Computed values

## RuInF6 (R-3m, no. 166)
HISS results
remark: not the ground state
theoretical Eg: 0.74 eV